Computed values

gaseous SiI(NMe2)2, name: bis(dimethylamido)iodosilicon | binary-encounter-Bethe (BEB) theory on Hartree-Fock orbitals with an ωB97M-V threshold (remark: not checked against measurements) | total electron-impact ionization cross section at 50 eV: 22.4 Å² | total electron-impact ionization cross section at 70 eV: 23.3 Å² | total electron-impact ionization cross section at 100 eV: 22.3 Å² | total electron-impact ionization cross section at 200 eV: 17.3 Å² | total electron-impact ionization cross section at 500 eV: 9.97 Å² | total electron-impact ionization cross section at 1000 eV: 5.99 Å²
gaseous MoMe2, name: dimethylmolybdenum | binary-encounter-Bethe (BEB) theory on Hartree-Fock orbitals with an ωB97M-V threshold (remark: not checked against measurements; Hartree-Fock's electronic state may differ from DFT's) | total electron-impact ionization cross section at 50 eV: 11.7 Å² | total electron-impact ionization cross section at 70 eV: 12.1 Å² | total electron-impact ionization cross section at 100 eV: 11.6 Å² | total electron-impact ionization cross section at 200 eV: 9.08 Å² | total electron-impact ionization cross section at 500 eV: 5.28 Å² | total electron-impact ionization cross section at 1000 eV: 3.19 Å²
gaseous Sn(O2CH), name: (formato)tin | binary-encounter-Bethe (BEB) theory on Hartree-Fock orbitals with an ωB97M-V threshold (remark: not checked against measurements) | total electron-impact ionization cross section at 50 eV: 8.05 Å² | total electron-impact ionization cross section at 70 eV: 8.40 Å² | total electron-impact ionization cross section at 100 eV: 8.14 Å² | total electron-impact ionization cross section at 200 eV: 6.50 Å² | total electron-impact ionization cross section at 500 eV: 3.87 Å² | total electron-impact ionization cross section at 1000 eV: 2.36 Å²
gaseous Mo(NtBu)2Cl, name: bis(tert-butylimido)chloromolybdenum | binary-encounter-Bethe (BEB) theory on Hartree-Fock orbitals with an ωB97M-V threshold (remark: not checked against measurements; Hartree-Fock's electronic state may differ from DFT's) | total electron-impact ionization cross section at 50 eV: 29.3 Å² | total electron-impact ionization cross section at 70 eV: 31.4 Å² | total electron-impact ionization cross section at 100 eV: 30.8 Å² | total electron-impact ionization cross section at 200 eV: 24.6 Å² | total electron-impact ionization cross section at 500 eV: 14.5 Å² | total electron-impact ionization cross section at 1000 eV: 8.81 Å²
gaseous InMe(CF3), name: methyl(trifluoromethyl)indium | binary-encounter-Bethe (BEB) theory on Hartree-Fock orbitals with an ωB97M-V threshold (remark: not checked against measurements) | total electron-impact ionization cross section at 50 eV: 9.39 Å² | total electron-impact ionization cross section at 70 eV: 10.6 Å² | total electron-impact ionization cross section at 100 eV: 10.9 Å² | total electron-impact ionization cross section at 200 eV: 9.59 Å² | total electron-impact ionization cross section at 500 eV: 6.18 Å² | total electron-impact ionization cross section at 1000 eV: 3.91 Å²
gaseous MoCp2F2, name: bis(cyclopentadienyl)difluoromolybdenum | binary-encounter-Bethe (BEB) theory on Hartree-Fock orbitals with an ωB97M-V threshold (remark: not checked against measurements; Hartree-Fock's electronic state may differ from DFT's) | total electron-impact ionization cross section at 50 eV: 24.8 Å² | total electron-impact ionization cross section at 70 eV: 26.9 Å² | total electron-impact ionization cross section at 100 eV: 26.8 Å² | total electron-impact ionization cross section at 200 eV: 22.1 Å² | total electron-impact ionization cross section at 500 eV: 13.3 Å² | total electron-impact ionization cross section at 1000 eV: 8.19 Å²
gaseous RhCp(PMe3), name: (cyclopentadienyl)(trimethylphosphine)rhodium | binary-encounter-Bethe (BEB) theory on Hartree-Fock orbitals with an ωB97M-V threshold (remark: not checked against measurements; Hartree-Fock's electronic state may differ from DFT's; a ground state's spin is unsure) | total electron-impact ionization cross section at 50 eV: 27.9 Å² | total electron-impact ionization cross section at 70 eV: 29.4 Å² | total electron-impact ionization cross section at 100 eV: 28.5 Å² | total electron-impact ionization cross section at 200 eV: 22.5 Å² | total electron-impact ionization cross section at 500 eV: 13.2 Å² | total electron-impact ionization cross section at 1000 eV: 8.01 Å²
gaseous WO(NMe2)2, name: bis(dimethylamido)oxotungsten | binary-encounter-Bethe (BEB) theory on Hartree-Fock orbitals with an ωB97M-V threshold (remark: not checked against measurements; Hartree-Fock's electronic state may differ from DFT's) | total electron-impact ionization cross section at 50 eV: 20.1 Å² | total electron-impact ionization cross section at 70 eV: 21.4 Å² | total electron-impact ionization cross section at 100 eV: 21.1 Å² | total electron-impact ionization cross section at 200 eV: 16.9 Å² | total electron-impact ionization cross section at 500 eV: 10.1 Å² | total electron-impact ionization cross section at 1000 eV: 6.13 Å²